Computed values

Calculations on the band of the scissor of CH2 bonded to N and Ru (mixed with the umbrella of CH3 bonded to N; one mode per cell) at the reacting site after the step NMe2* → MeN=CH2* + H* (earlier: NMe2 is adsorbed alone) on bare Ru(0001) surface (computational cell 1.0 nm² in area) with rev-vdW-DF2 (remark: not checked against measurements; the product may have lower forms) yield an IR band intensity per simulation cell (electric field along the surface normal) of 1.8 km/mol.
With DFT-PBEsol, we obtain for the band of the rock of CH3 bonded to three Mo (the higher in wavenumber of 2 such; one mode per cell) at the reacting site after the step AlMe2(OiPr) → AlMe(OiPr)* + Me* on bare Mo(110) surface (computational cell 1.1 nm² in area) (remark: not checked against measurements; the product may have lower forms) an IR band intensity per simulation cell (electric field along the surface normal) of 0.1 km/mol.
With r²SCAN+rVV10, we obtain for the band of the N-H stretch of NH bonded to Hf and Si (one mode per cell) at the reacting site after the step N-H* + Hf(NEtMe)4 → N-Hf(NEtMe)3* + HNEtMe on Si(100)-2×1 saturated with one NH₂ and one H per dimer (NH₂ groups aligned on one side of the row) (computational cell 1.2 nm² in area) (remark: not checked against measurements; the product may have lower forms) an IR band intensity per simulation cell (electric field along the surface normal) of 0.0 km/mol.
Calculations on the band of the antisymmetric C-H stretch of CH3 bonded to Si (6 modes per cell) at the reacting site before the step O-H* + HfCl4 → O-HfCl3* + HCl on α-cristobalite SiO2(101) with 2.4 OSiMe3 and 2.4 OH per nm² (1.6 nm² cell) with DFT-PBEsol (remark: not checked against measurements; one of several forms of this termination; rough, from few k-points) yield an I_IR per cell (in-plane, x + y) of 26 km/mol.
With DFT-PBEsol, we obtain for the band of the torsion of OH bonded to Ga (one mode per cell) at the reacting site before the step O-H* + O-AlMe2* → (O)2AlMe* + CH4 (earlier: AlMe3 monomer binds at O-H and loses Me as CH4) on amorphous InGaZnO4 with 6.9 OH per nm² (1.2 nm² cell) (remark: not checked against measurements; one small patch, and a learned potential made the glass; rough, from few k-points) an I_IR per cell (in-plane, x + y) of 26 km/mol.
Calculations on the band of the rock of NH2 bonded to Mo (one mode per cell) at the reacting site after the step N-MoCl4* + NH3 → N-MoCl3(NH2)* + HCl (earlier: MoCl5 binds at N-H and loses Cl as HCl; one surface proton had also moved) on β-Si₃N₄(0001) with NH₂ and NH coverages of 6.0 and 6.0 nm⁻² (computational cell 1.5 nm² in area) with DFT-PBEsol (remark: not checked against measurements; the product may have lower forms) yield an IR band intensity per simulation cell (electric field along the surface normal) of 0.4 km/mol.
Calculations on the band of the O-H stretch of hydrogen-bonded OH bonded to two Hf (one mode per cell) at the reacting site after the step O-H* + SiH3(NSi2H6) → O-SiH3* + disilazane on hydroxylated m-HfO₂(1̄11) (2.3 terminal OH and 2.3 μ-OH per nm²) (computational cell 1.3 nm² in area) with rev-vdW-DF2 (remark: not checked against measurements; the product may have lower forms) yield an IR band intensity per simulation cell (electric field along the surface normal) of 28 km/mol.
With DFT-PBEsol, we obtain for the band of the Hf-N stretch of N bonded to two C and Hf (mixed with the rock of CH3 bonded to N; one mode per cell) at the reacting site after the step Hf(NMe2)4 → Hf(NMe2)3* + NMe2* on bare GaN(10-10) (1.0 nm² cell) (remark: not checked against measurements; the product may have lower forms; rough, from few k-points) an I_IR per cell (in-plane, x + y) of 9.3 km/mol.
With r²SCAN+rVV10, we obtain for the band of the antisymmetric C-H stretch of CH3 bonded to N (2 modes per cell) at the reacting site after the step SiMe3(NMe2) → SiMe3* + NMe2* on clean (100) face of germanium with p(2×2)-ordered buckled dimers (computational cell 1.3 nm² in area) (remark: not checked against measurements; the product may have lower forms) an IR band intensity per simulation cell (electric field along the surface normal) of 8.3 km/mol.
Calculations on the band of the rock of CH3 bonded to N (the highest in wavenumber of 3 such; one mode per cell) at the reacting site after the step SiMe3(NMe2) → SiMe3* + NMe2* on clean (1̄11) facet of m-ZrO₂ (computational cell 1.3 nm² in area) with r²SCAN+rVV10 (remark: not checked against measurements; the product may have lower forms) yield an IR band intensity per simulation cell (electric field along the surface normal) of 4.8 km/mol.
With DFT-PBEsol, we obtain for the band of the antisymmetric Al-N stretch of N bonded to three Al and Hf (the 2nd highest in wavenumber of 3 such; one mode per cell) at the reacting site after the step Hf(NMe2)4 → Hf(NMe2)3* + NMe2* on bare AlN(101̄0) (computational cell 0.9 nm² in area) (remark: not checked against measurements; the product may have lower forms; rough, from few k-points) an I_IR per cell (in-plane, x + y) of 610 km/mol.
Calculations on the band of the Mo-O stretch of O bonded to Al and Mo (one mode per cell) at the reacting site before the step O-MoCl4* + H2O → O-MoCl3(OH)* + HCl (earlier: MoCl5 binds at O-H and loses Cl as HCl) on hydroxylated alpha-Al₂O₃ (0001) carrying 15.3 × 10¹⁴ bridging OH/cm² (computational cell 1.4 nm² in area) with r²SCAN+rVV10 (remark: not checked against measurements) yield an IR band intensity per simulation cell (electric field along the surface normal) of 120 km/mol.